First-principles data

gallium orthotantalate (space group I4₁/a) by r2SCAN => E_f -2.66 eV atom⁻¹
Y₂AlGe₂ (space group Immm) by r2SCAN => E_f -0.82 eV atom⁻¹
V₃CAs (space group Pnma) by r2SCAN => E_f -0.60 eV atom⁻¹
CaSbO₂I (space group Cmcm) by r2SCANh => E_f -2.02 eV atom⁻¹
Cs₂Hg₃I₆Br₂ (space group Cm) by r2SCAN => E_f -0.88 eV atom⁻¹
TaSeBr (space group C2/m) by r2SCAN => E_f -0.95 eV atom⁻¹
Cs₃CuCoO₄ (space group P-1) by r2SCAN => E_f -1.29 eV atom⁻¹
TiTa₄C₅ (space group I4/m) by r2SCAN+rVV10 => E_f -0.82 eV atom⁻¹
Ra₂AgO₃ (space group Immm) by HSE06 => E_f -1.64 eV atom⁻¹
rock-salt barium monoselenide by r2SCAN => E_f -2.39 eV atom⁻¹; vs expt.: formation enthalpy = -89 kcal/mol (298.15 K)
tungstia (space group P6mm) by r2SCAN => E_f -2.30 eV atom⁻¹; vs expt.: WO3 (monoclinic, P21/c): formation enthalpy = -842.7 kJ/mol (298 K)
vanadium(II) sulfide (space group P-6m2) by PBE => E_f -0.90 eV atom⁻¹; vs expt.: VS (phase not stated): formation enthalpy = -45 kcal/mol (298 K)
UNbO₄Cl₂ (space group P-1) by r2SCAN+rVV10 => E_f -2.81 eV atom⁻¹
Tl2MnGeSe4 (space group I-42m) by r2SCAN+rVV10 => E_f -0.57 eV atom⁻¹
barium monochloride (space group Fm-3m) by PBE => E_f -1.81 eV atom⁻¹
Cs3Mo2Br9 (space group R3m) by r2SCAN+U+rVV10 => E_f -1.46 eV atom⁻¹